When PaPdGa4Sn in P4/mmm, #123 (reactions: hydrogen, pH: 0, face: (0 0 1)) is calculated with RPBE, the limiting potential of hydrogen evolution in RPBE is -0.40 V and the free energy of adsorbed H in RPBE is 0.40 eV.